[r²SCAN+rVV10] a shorted capacitor of polar (Pca21) ZrO2 (001) between Ti-ended TiN(111) electrodes, 4 cation planes thick, rock-salt TiN strained to fit the film, abrupt single-domain model, polarization counted from cubic fluorite, polarity named as it started, at the interface that the polarization points toward (remark: not checked against measurements; the film distorted out of its phase; the film reconstructed here): areal density of contacts from the film's O to the electrode's Ti = 22.5 per nm², shortest length of contacts from the film's O to the electrode's Ti = 2.03 Å, mean length of contacts from the film's O to the electrode's Ti = 2.16 Å, areal density of contacts from the film's Zr to the electrode's Ti = 22.5 per nm², shortest length of contacts from the film's Zr to the electrode's Ti = 2.74 Å, mean length of contacts from the film's Zr to the electrode's Ti = 3.23 Å
[r²SCAN+rVV10] orthorhombic (Pca2_1) Hf0.5Zr0.5O2(111) ferroelectric capacitor with Ti(0001) electrodes at zero bias, 6 cation planes thick, ordered alloy, hcp Ti strained to fit the film, abrupt single-domain model, polarization counted from cubic fluorite, at the interface that the polarization points toward (remark: not checked against measurements; the electrode is strained by up to 7.9%; an electrode reconstructed): areal density of contacts from the film's O to the electrode's Ti = 22.1 per nm², shortest length of contacts from the film's O to the electrode's Ti = 1.99 Å, mean length of contacts from the film's O to the electrode's Ti = 2.17 Å, areal density of contacts from the film's Zr to the electrode's Ti = 19.9 per nm², shortest length of contacts from the film's Zr to the electrode's Ti = 2.84 Å, mean length of contacts from the film's Zr to the electrode's Ti = 3.21 Å